formula, case, theory, remark, result
a-HfO₂ (6.7 OH/nm²), "reaction [C4H9S]* + Hf(MeCp)2Me(OMe) → Me* + [C4H9S]Hf(MeCp)2(OMe) (Hf(MeCp)2Me(OMe) = methoxo(methyl)bis(methylcyclopentadienyl)hafnium) at a full inhibitor layer of butanethiol (bound by BuSH + OH* → C4H9S* + H2O; 3.3 per nm²), at a gas pressure of 10 Pa, in a 1.19 nm² simulation cell", transition-state theory on optB88-vdW//r²SCAN+rVV10, not checked against measurements; one patch of a glass that a learned potential made; with estimated vibrations, "log10 of the net rate per site in s⁻¹ at 150 °C, ignoring competing reactions -10.4; log10 of the net rate per site in s⁻¹ at 250 °C, ignoring competing reactions -9.1; log10 of the net rate per site in s⁻¹ at 350 °C, ignoring competing reactions -8.3"
a-MoO₃ surface (4.1 OH nm⁻²) representing the native oxide of molybdenum, "reaction C6H11O* + H* → C6H12O at a full inhibitor layer of 3-hexyne (bound by hexyne + H* → C6H11*; 2.7 per nm²), surface cell area 1.46 nm²", transition-state theory on optB88-vdW//r²SCAN+rVV10, r2SCAN+rVV10 missed its lab check on layers' densities and losses; one patch of a glass that a learned potential made; the loss may only thin the layer; the reference surface relaxed to a lower form, "log10 of the net rate per site in s⁻¹ at 150 °C, ignoring competing reactions -14.3; log10 of the net rate per site in s⁻¹ at 250 °C, ignoring competing reactions -8.0; log10 of the net rate per site in s⁻¹ at 350 °C, ignoring competing reactions -3.7; log10 of the net rate per site in s⁻¹ at 450 °C, ignoring competing reactions -0.6"
clean ruthenium (0001) surface, "reaction Hf(MeCp)2Me(OMe) → C14H19HfO* + H* (by C-H scission; Hf(MeCp)2Me(OMe) = methoxo(methyl)bis(methylcyclopentadienyl)hafnium) at a full inhibitor layer of ethanol (bound by EtOH → C2H5O* + ½ H2; 5.7 per nm²), at a gas pressure of 10 Pa, in a 1.57 nm² simulation cell", transition-state theory on r²SCAN+rVV10, not checked against measurements; an unconfirmed saddle; assumes that the H is carried off; with estimated vibrations, "log10 of the net rate per site in s⁻¹ at 150 °C, ignoring competing reactions -13.9; log10 of the net rate per site in s⁻¹ at 250 °C, ignoring competing reactions -12.1; log10 of the net rate per site in s⁻¹ at 350 °C, ignoring competing reactions -10.9"
"Cu₂O(100) with bridging OH at an areal density of 5.6/nm², standing in for copper's native oxide", "reaction O-H* + Hf(NMe2)4 → O-Hf(NMe2)3* + HNMe2 (Hf(NMe2)4 = tetrakis(dimethylamido)hafnium) at a full inhibitor layer of bis(dimethylamino)dimethylsilane (bound by SiMe2(NMe2)2 + H* → SiC4H12N* + C2H7N; 1.4 per nm²), at a gas pressure of 10 Pa, in a 1.43 nm² simulation cell", transition-state theory on optB88-vdW//r²SCAN+rVV10, not checked against measurements; an unconfirmed saddle; with estimated vibrations, "log10 of the net rate per site in s⁻¹ at 150 °C, ignoring competing reactions -0.4; log10 of the net rate per site in s⁻¹ at 250 °C, ignoring competing reactions -1.4; log10 of the net rate per site in s⁻¹ at 350 °C, ignoring competing reactions -2.0"
α-cristobalite SiO2(101) with 4.9 Si-H per nm², "reaction aniline → NHPh* + H* (by N-H scission, opening one of the surface's Si-O bonds), 1.63 nm² cell, gas at 10 Pa", transition-state theory on HSE06-D3(BJ)//r²SCAN+rVV10, "r2SCAN+rVV10 missed its lab check on sticking probabilities; the product can fall back, so it assumes a further step that takes 1 s; with estimated vibrations", "log10 of the net rate per site in s⁻¹ at 150 °C, ignoring competing reactions -24.2; log10 of the net rate per site in s⁻¹ at 250 °C, ignoring competing reactions -22.2; log10 of the net rate per site in s⁻¹ at 350 °C, ignoring competing reactions -20.8; log10 of the net rate per site in s⁻¹ at 450 °C, ignoring competing reactions -19.8"
bare W(110), "reaction MoCl5 → MoCl4* + Cl* at a full inhibitor layer of 1,3-diisopropylimidazol-2-ylidene (bound by IiPr → C9H15N2* + ½ H2; 1.3 per nm²), 1.48 nm² cell, gas at 10 Pa", transition-state theory on optB88-vdW//r²SCAN+rVV10, "not checked against measurements; an unconfirmed saddle; other bonds change too; the inhibitors move aside, over an unknown barrier; with estimated vibrations", "log10 of the net rate per site in s⁻¹ at 250 °C, ignoring competing reactions 3.6; log10 of the net rate per site in s⁻¹ at 400 °C, ignoring competing reactions 3.1; log10 of the net rate per site in s⁻¹ at 550 °C, ignoring competing reactions 2.7"
amorphous Si₃N₄ surface with 4.3 NH₂ nm⁻² and 4.3 NH nm⁻², "reaction N-H* + HfCp(OMe)3 → N-Hf(C5H5)(OMe)2* + MeOH (HfCp(OMe)3 = (cyclopentadienyl)trimethoxohafnium) at a full inhibitor layer of acetic acid (bound by AcOH + NH2* → C2H3O2* + NH3; 4.3 per nm²), less one molecule per cell,, at a gas pressure of 10 Pa, in a 1.16 nm² simulation cell", transition-state theory on HSE06-D3(BJ)//r²SCAN+rVV10, not checked against measurements; its edge-sharing tetrahedra may be unusually reactive; one patch of a glass that a learned potential made; the slab has a lower form; with estimated vibrations, "log10 of the net rate per site in s⁻¹ at 150 °C, ignoring competing reactions -7.0; log10 of the net rate per site in s⁻¹ at 250 °C, ignoring competing reactions -6.9; log10 of the net rate per site in s⁻¹ at 350 °C, ignoring competing reactions -6.8"
bare Mo(110), "reaction [C4H7O]* + HfCl4 → Cl* + [C4H7O]HfCl3* at a full inhibitor layer of butanal (bound by butanal → C4H7O* + ½ H2; 5.9 per nm²), less one molecule per cell,, 1.54 nm² cell, gas at 10 Pa", transition-state theory on rev-vdW-DF2//r²SCAN+rVV10, "not checked against measurements; an inhibitor lifts off the surface, over an unknown barrier; an unconfirmed saddle; includes a rearrangement of the surface; the product can fall back, so it assumes a further step that takes 1 s; the top may be a constrained point on the way into the layer; with estimated vibrations", "log10 of the net rate per site in s⁻¹ at 150 °C, ignoring competing reactions -9.7; log10 of the net rate per site in s⁻¹ at 250 °C, ignoring competing reactions -10.4; log10 of the net rate per site in s⁻¹ at 350 °C, ignoring competing reactions -10.8"
(2×1)-reconstructed Si₀.₅Ge₀.₅(100) with each dimer atom capped by one H, "reaction BuSH → SBu* + H* (by S-H scission, opening one of the surface's Si-Ge bonds; BuSH = butanethiol), at a gas pressure of 10 Pa, in a 1.22 nm² simulation cell", transition-state theory on r²SCAN+rVV10, "this method missed its lab check on sticking probabilities; a higher saddle may lie on the way; one random arrangement of the alloy; the product can fall back, so it assumes a further step that takes 1 s; the saddle covers only part of the step", "log10 of the net rate per site in s⁻¹ at 150 °C, ignoring competing reactions -11.0; log10 of the net rate per site in s⁻¹ at 250 °C, ignoring competing reactions -9.1; log10 of the net rate per site in s⁻¹ at 350 °C, ignoring competing reactions -8.3; log10 of the net rate per site in s⁻¹ at 450 °C, ignoring competing reactions -8.9"
amorphous Al2O3 with 7.2 OH per nm², "reaction AlMe3 → AlMe2* + Me* (AlMe3 = trimethylaluminium) at a full inhibitor layer of bis(dimethylamino)dimethylsilane (bound by SiMe2(NMe2)2 + H* → SiC4H12N* + C2H7N; 1.8 per nm²), less one molecule per cell,, 1.11 nm² cell, gas at 10 Pa", transition-state theory on ωB97M-V//r²SCAN+rVV10, "not checked against measurements; one patch of a glass that a learned potential made; the product can fall back, so it assumes a further step that takes 1 s; the slab has a lower form; with estimated vibrations", "log10 of the net rate per site in s⁻¹ at 150 °C, ignoring competing reactions 2.7; log10 of the net rate per site in s⁻¹ at 250 °C, ignoring competing reactions 2.1; log10 of the net rate per site in s⁻¹ at 350 °C, ignoring competing reactions 0.6"
a-TiO₂ (4.1 OH/nm²), "reaction O-H* + TiCl4 → O-TiCl3* + HCl at a full inhibitor layer of butanethiol (bound by BuSH + OH* → C4H9S* + H2O; 2.7 per nm²), at a gas pressure of 10 Pa, in a 1.46 nm² simulation cell", transition-state theory on rev-vdW-DF2//r²SCAN+rVV10, not checked against measurements; an unconfirmed saddle; one patch of a glass that a learned potential made; the separated products may be too high; with estimated vibrations, "log10 of the net rate per site in s⁻¹ at 150 °C, ignoring competing reactions 3.5; log10 of the net rate per site in s⁻¹ at 250 °C, ignoring competing reactions 4.1; log10 of the net rate per site in s⁻¹ at 350 °C, ignoring competing reactions 4.0"
"monoclinic ZrO₂(1̄11), hydroxylated (4.5 bridging OH per nm²)", "reaction O-H* + Ru(tmm)(CO)3 → O-Ru(CO)3(tmm·H)* (Ru(tmm)(CO)3 = tricarbonyl(trimethylenemethane)ruthenium) at a full inhibitor layer of 3-hexyne (bound by hexyne + H* → C6H11*; 3.0 per nm²), less one molecule per cell,, at a gas pressure of 10 Pa, in a 1.33 nm² simulation cell", transition-state theory on r²SCAN+rVV10, "not checked against measurements; the product can fall back, so it assumes a further step that takes 1 s; the reference layer relaxed to a lower form; with estimated vibrations", "log10 of the net rate per site in s⁻¹ at 150 °C, ignoring competing reactions -11.2; log10 of the net rate per site in s⁻¹ at 250 °C, ignoring competing reactions -10.1; log10 of the net rate per site in s⁻¹ at 350 °C, ignoring competing reactions -10.6"